F incorporated on the O sublattice (FO) (site 1 of 4) in K$_{2}$PbO$_{2}$ (P$\bar{1}$) (1 in every 16 substituted) was studied in r²SCAN, where its M$_{tot}$ per cell equals 1 Bohr magnetons.
Cl incorporated on the O sublattice (ClO) (site 1 of 2) in Mg$_{2}$FeTaO$_{6}$ (R3) (2.38% Cl-doped) was studied in HISS (remark: not the ground state), where its M$_{tot}$ per cell equals 34 Bohr magnetons and its highest spin magnetic moment among all atomic sites equals 4.208 Bohr magnetons.
P incorporated on the Se sublattice (P$_{\mathrm{Se}}$) (next to 1 Hf and 2 Ti) in a sheet of HfTi$_{2}$VSe$_{8}$ (1 in every 16 substituted) was studied in HSE (remark: doubtful: the cells may be in different spin or electronic states, so their differences needn't come from the stated change), where its M$_{tot}$ per cell equals 2 Bohr magnetons and its highest spin magnetic moment among all atomic sites equals 1.141 Bohr magnetons.
A neutral Ca vacancy in CaMgPO4F (C2/c) (32-atom cell) was studied in r²SCAN, where its M$_{tot}$ per cell equals 2 Bohr magnetons and its highest spin magnetic moment among all atomic sites equals 0.301 Bohr magnetons.
Te incorporated on the Br sublattice (TeBr) (site 1 of 2) in Cs$_{4}$AuBr$_{3}$ (Cmmm) (1 in every 12 substituted) was studied in GGA-PBEsol, where its M$_{tot}$ per cell equals 1 Bohr magnetons.
Within r²SCAN, Cu incorporated on the Mg sublattice (CuMg) in MgZn$_{2}$O$_{3}$ (C222$_{1}$) (1 in every 8 substituted) is found to have a M$_{tot}$ per cell of 1 Bohr magnetons and a highest spin magnetic moment among all atomic sites of 0.664 Bohr magnetons.
Nb substituting for Mo in CeMo6S8 (R-3) (1 in 12) was studied in GGA-PBEsol (remark: doubtful: the moment doesn't fit the electron count, so bands are partly filled on this k-mesh), where its M$_{tot}$ per cell equals 0.850 Bohr magnetons and its highest spin magnetic moment among all atomic sites equals 0.376 Bohr magnetons.
A neutral O interstitial in TlCoCl3 (P63/mmc) (30-atom cell) was studied in r²SCAN, where its M$_{tot}$ per cell equals 18 Bohr magnetons and its highest spin magnetic moment among all atomic sites equals 2.632 Bohr magnetons.
Within GGA-PBEsol, a neutral O vacancy (VO) (site 2 of 8) in ordered Hf$_{0.5}$Ti$_{0.5}$SiO$_{4}$ (Cm) (supercell size: 36 atoms) (remark: doubtful: the cell isn't fully relaxed) is found to have a M$_{tot}$ per cell of 0.000 Bohr magnetons and a highest spin magnetic moment among all atomic sites of 0.257 Bohr magnetons.
Within vdW-DF-cx+U, Fe substituting for Mo in α-MoO3 (Pnma) (25% Fe) is found to have a M$_{tot}$ per cell of 2 Bohr magnetons and a highest spin magnetic moment among all atomic sites of 2.076 Bohr magnetons.
A neutral Mg vacancy (VMg) (next to 3 S and 1 Se) in Mg$_{3}$Zn$_{4}$S$_{2}$Se$_{5}$ (R3m) (supercell size: 42 atoms) was studied in r²SCAN (remark: doubtful: the moment doesn't fit the electron count, so bands are partly filled on this k-mesh), where its M$_{tot}$ per cell equals 1.767 Bohr magnetons and its highest spin magnetic moment among all atomic sites equals 0.357 Bohr magnetons.
Within GGA-PBEsol, Y incorporated on the Ti sublattice (YTi) in antiferrodistortive SrTiO$_{3}$ (1 in every 8 substituted) (remark: doubtful: the moment doesn't fit the electron count, so bands are partly filled on this k-mesh) is found to have a M$_{tot}$ per cell of 0.746 Bohr magnetons and a highest spin magnetic moment among all atomic sites of 0.038 Bohr magnetons.
Within GGA-PBEsol, a neutral Al vacancy (VAl) (8-fold site) in Rh$_{5}$NiAl$_{4}$ (P4/mmm) (supercell size: 40 atoms) (remark: doubtful) is found to have a M$_{tot}$ per cell of 6.327 Bohr magnetons.
Within r²SCAN, Ag incorporated on the Bi sublattice (AgBi) in Bi$_{2}$Ge$_{3}$O$_{9}$ (P6$_{3}$/m) (1 in every 4 substituted) is found to have a M$_{tot}$ per cell of 2 Bohr magnetons and a highest spin magnetic moment among all atomic sites of 0.648 Bohr magnetons.
Sb incorporated on the S sublattice (SbS) in BaPdS$_{2}$ (Cmcm) (1 in every 16 substituted) was studied in B3PW91, where its M$_{tot}$ per cell equals 1 Bohr magnetons and its highest spin magnetic moment among all atomic sites equals 0.474 Bohr magnetons.
S substituting for I in Na4BrI3 (Pm-3m) (1 in 12) was studied in GGA-PBEsol, where its M$_{tot}$ per cell equals 1 Bohr magnetons and its highest spin magnetic moment among all atomic sites equals 0.603 Bohr magnetons.
Bi incorporated on the Se sublattice (BiSe) (site 1 of 2) in ordered Hf$_{0.25}$Zr$_{0.75}$S$_{1.5}$Se$_{0.5}$ (Cm) (12.5% Bi-doped) was studied in r2SCAN+D3(BJ) (remark: doubtful: the moment doesn't fit the electron count, so bands are partly filled on this k-mesh), where its M$_{tot}$ per cell equals 0.667 Bohr magnetons and its highest spin magnetic moment among all atomic sites equals 0.226 Bohr magnetons.
Ge incorporated on the Nb sublattice (GeNb) in wolframite-type ScNbO$_{4}$ (1 in every 8 substituted) was studied in optB88-vdW, where its M$_{tot}$ per cell equals 0.999 Bohr magnetons and its highest spin magnetic moment among all atomic sites equals 0.251 Bohr magnetons.
Within rVV10, Sb incorporated on the Se sublattice (SbSe) (next to 3 Pt) in Sn$_{3}$PtS$_{6}$Se$_{2}$ (P3m1) (1 in every 6 substituted) (remark: doubtful) is found to have a M$_{tot}$ per cell of 0.233 Bohr magnetons and a highest spin magnetic moment among all atomic sites of 0.028 Bohr magnetons.
Ti incorporated on the Ga sublattice (TiGa) (site 2 of 2) in ordered AgCd$_{0.5}$Zn$_{1.5}$GaS$_{4}$ (P1) (1 in every 4 substituted) was studied in GGA-PBEsol, where its M$_{tot}$ per cell equals 0.962 Bohr magnetons and its highest spin magnetic moment among all atomic sites equals 0.696 Bohr magnetons.
Within r²SCAN, Bi incorporated on the Ba sublattice (BiBa) (site 3 of 3) in γ-Ba$_{4}$Ta$_{2}$O$_{9}$ (P6$_{3}$/m) (1 in every 8 substituted) is found to have a M$_{tot}$ per cell of 1 Bohr magnetons and a highest spin magnetic moment among all atomic sites of 0.406 Bohr magnetons.
Zn incorporated on the In sublattice (ZnIn) in In$_{2}$Si$_{2}$O$_{7}$ (Fd$\bar{3}$m) (1 in every 8 substituted) was studied in MS1, where its M$_{tot}$ per cell equals 0.999 Bohr magnetons and its highest spin magnetic moment among all atomic sites equals 0.101 Bohr magnetons.
Nb incorporated on the Ga sublattice (NbGa) in Ga$_{2}$Te$_{5}$ (I4/m) (6.25% Nb-doped) was studied in GGA-PBEsol, where its M$_{tot}$ per cell equals 2 Bohr magnetons and its highest spin magnetic moment among all atomic sites equals 1.218 Bohr magnetons.
Within HSE, Fe incorporated on the Pd sublattice (FePd) (site 1 of 4) in keithconnite (Pd$_{20}$Te$_{7}$) (1 in every 20 substituted) is found to have a M$_{tot}$ per cell of 4.018 Bohr magnetons and a highest spin magnetic moment among all atomic sites of 3.393 Bohr magnetons.
Within LDA+SOC, Bi substituting for Sb in MnSb2O6 (P-31m) (25% Bi) is found to have a M$_{tot}$ per cell of 9.976 Bohr magnetons, a highest spin magnetic moment among all atomic sites of 4.449 Bohr magnetons and a maximum on-site orbital magnetic moment (absolute value) of 0.001 Bohr magnetons.
Ge incorporated on the Sb sublattice (GeSb) in Cs$_{3}$SbTe$_{3}$ (R3m) (1 in every 4 substituted) was studied in r²SCAN, where its M$_{tot}$ per cell equals 1 Bohr magnetons and its highest spin magnetic moment among all atomic sites equals 0.199 Bohr magnetons.
Within HSEsol, Sb substituting for Al in NiAl2O4 (I41/amd) (1 in 8) is found to have a M$_{tot}$ per cell of 6.075 Bohr magnetons and a highest spin magnetic moment among all atomic sites of 1.416 Bohr magnetons.
Within GGA-PBEsol, Cu incorporated on the Ca sublattice (CuCa) in fluorite CaF$_{2}$ (1 in every 16 substituted) is found to have a M$_{tot}$ per cell of 1 Bohr magnetons and a highest spin magnetic moment among all atomic sites of 0.746 Bohr magnetons.
Within r2SCAN+rVV10, Na incorporated on the Ca sublattice (NaCa) in CaZrF$_{6}$ (Cmme) (1 in every 4 substituted) is found to have a M$_{tot}$ per cell of 1 Bohr magnetons and a highest spin magnetic moment among all atomic sites of 0.156 Bohr magnetons.
Within DFT-LDA, Rh incorporated on the Sn sublattice (RhSn) in Sr$_{2}$SnO$_{4}$ (Cmce) (1 in every 4 substituted) is found to have a M$_{tot}$ per cell of 1 Bohr magnetons and a highest spin magnetic moment among all atomic sites of 0.575 Bohr magnetons.
Within GGA-PBEsol, erbium incorporated on the indium sublattice in 3R-CuInO2 (1 out of 7) is found to have a M$_{tot}$ per cell of 3 Bohr magnetons and a highest spin magnetic moment among all atomic sites of 2.767 Bohr magnetons.
Within AM05, Ca substituting for Y (site 1 of 2) in LaY2Sc3O9 (P1) (1 in 4) is found to have a M$_{tot}$ per cell of 1 Bohr magnetons and a highest spin magnetic moment among all atomic sites of 0.416 Bohr magnetons.